compound  symmetry  case  functional  remark  result
Lu4Sr3O9  R32  -  r²SCAN  -  hole mass (harmonic mean over directions) 1.065 m_e
CuIn3Sb2S2  P-4m2  -  TM  -  density of states within about 0.2 eV of the Fermi level 0.228 states/eV per atom
rhombohedral NbKO3  -  (10-10) plane strained biaxially by +1%, remaining dimensions unchanged  GGA-PBEsol  -  mean in-plane stress, positive in tension 2.858 GPa
HfAg2LiNaS4  P-42m  +2% (001) biaxial strain  r²SCAN  without LO-TO splitting  highest zone-center phonon 445 cm⁻¹
Zn2AgMg3  P4/mmm  -  GGA-PBEsol  without LO-TO splitting  highest zone-center phonon 247 cm⁻¹
Be3CdS3Se  Pmm2  -1.5% [100] uniaxial strain  HSE  -  theoretical smallest direct gap 3.666 eV; energy relative to the unstrained cell 1.577 meV/atom; uniaxial stress, positive in tension -1.956 GPa
GaCe3N  Pm-3m  -  MACE-MPA-0 (machine-learned potential)  -  bulk modulus 70 GPa
InAl3P3As  P3m1  -  LAK  -  theoretical smallest direct gap 2.333 eV
Al2ZnNi3  P4/mmm  -  GAM  -  volume 12.1 Å³ per atom
YInSe3  R3m  -  r2SCAN+D3(BJ)  -  formation energy -1.43 eV per atom
stannite ZnAg2SiSe4  -  -  r²SCAN  without LO-TO splitting  highest zone-center phonon 410 cm⁻¹
AlNbZrC  P-6m2  -  SCAN+rVV10  -  density of states within about 0.2 eV of the Fermi level 0.376 states/eV per atom
PtNbGe  P6_3mc  -  r²SCAN  -  volume 16.3 Å³ per atom
Al3Ga2In2P7  R3m  -  PBE0-1/3+SOC  -  theoretical band gap 2.89 eV
Li2RbAs  Fm-3m  -  r2SCANh  -  volume 21.6 Å³ per atom
Zn2PtCa  P4/mmm  -  optPBE-vdW  without LO-TO splitting  highest zone-center phonon 240 cm⁻¹
HgCd2S2Te  Imm2  -  revTPSS  -  theoretical smallest direct gap 0.222 eV
Cu2InGaS4  I-4  -  GGA-PBEsol  -  lowest optical phonon at the zone centre (negative if imaginary) 76.03 cm⁻¹
SnZn2AuSr  Imm2  -  GGA-PBEsol  -  volume 21.8 Å³ per atom
GaCoBa2  R3m  -  GGA-PBEsol  -  bulk modulus 18 GPa
Al3ScO6  P-6m2  keeping the ScGa3O6 lattice  HSE  -  mean distance to the nearest neighbour 1.968 Å; mean distance from the Al site to its first shell of neighbours 2.029 Å
Na2In3Br5  C2/m  -  GAM  -  formation energy -1.10 eV per atom
Pb2Sn2Se2TeS  Cm  -  rSCAN  -  theoretical band gap 0.44 eV
Mg5Ga  R32  -  GGA-PBEsol  -  volume 21.1 Å³ per atom
IrTi5  P4/mmm  -  GGA-PBEsol  -  lowest optical phonon at the zone centre (negative if imaginary) 105.5 cm⁻¹; resistivity from phonons at 300 K (in the basal plane) 51.33 μΩ cm; resistivity from phonons at 300 K (along c) 179.5 μΩ cm; electron-phonon coupling constant λ 1.339; electrons' mean free path at 300 K 1.547 nm
ordered Zn0.75Cd0.25Sb2  P1  -  PET-OMat-S (machine-learned potential)  -  transverse speed of sound in a polycrystal 1.840 km/s; elastic Debye temperature 189.1 K
Y2ZrN3  P-3m1  -  r²SCAN  -  density of states within about 0.2 eV of the Fermi level 0.184 states/eV per atom
ZrCaP2O8  C2/m  -  MACE-MPA-0+D3(BJ) (machine-learned potential)  -  shear modulus (Hill average) 44.24 GPa; Young's modulus (Hill average) 107.3 GPa; Poisson's ratio (Hill average) 0.213; longitudinal speed of sound in a polycrystal 6.027 km/s; transverse speed of sound in a polycrystal 3.639 km/s; elastic Debye temperature 505.4 K
Hf2In2N  R-3m  at 4 GPa  r²SCAN  -  density of states within about 0.2 eV of the Fermi level 0.352 states/eV per atom
LaO2  P-1  -  LDA  -  density of states within about 0.2 eV of the Fermi level 0.747 states/eV per atom
AuSr2  Pnnm  +2.4% (010) biaxial strain  r²SCAN  without LO-TO splitting  highest zone-center phonon 129 cm⁻¹
InZn3  I4/mmm  -  HSEsol+SOC  -  density of states within about 0.2 eV of the Fermi level 0.275 states/eV per atom